crystal; symmetry; functional; result
Ca2Ir2Zn; Immm; r2SCAN; K_0 96 GPa
K2AmCl6; P21/c, #14; r2SCAN+rVV10 shifted to the HSE06 gap; "refractive index along the b axis at 589 nm 1.81; refractive index nearly perpendicular to (100) at a wavelength of 589 nm 1.81; n (λ = 589 nm, E at 4° to c) 2.21"
ZrPoO; P4/nmm, #129; r2SCAN+rVV10; formation energy from the elements -2.3 eV per atom
IrAuZn2; Cmmm, #65; r2SCAN; "Ir 5d electron count per atom (filled states) 8.5; mean energy of the filled iridium 5d states measured from the Fermi level -2.38 eV; Au 5d electron count per atom (filled states) 9.8; mean energy of the filled gold 5d states measured from the Fermi level -5.32 eV; Zn 3d electron count per atom (filled states) 10; mean energy of the filled zinc 3d states measured from the Fermi level -7.46 eV"
CaLa2FeO6; P-1, #2; r2SCAN+U; "E_hull 93 meV/atom; crystal density 6.05 g/cm^3"
Y3C2; P-3m1, #164; r2SCAN+rVV10; "Y 4d electron count per atom (filled states) 1.8; C 2p electron count per atom (filled states) 3.4; mean energy of the filled carbon 2p states measured from the Fermi level -1.37 eV"
HfAu6Al; C2/m, #12; r2SCAN; "Hf 5d electron count per atom (filled states) 3.1; mean energy of the filled hafnium 5d states measured from the Fermi level -3.54 eV; Au 5d electron count per atom (filled states) 9.6; mean energy of the filled gold 5d states measured from the Fermi level -5.23 eV; Al 3p electron count per atom (filled states) 2.6; mean energy of the filled aluminum 3p states measured from the Fermi level -4.36 eV"
Zr3Ti2Ir3; P63/mcm, #193; r2SCAN; formation energy from the elements -0.9 eV per atom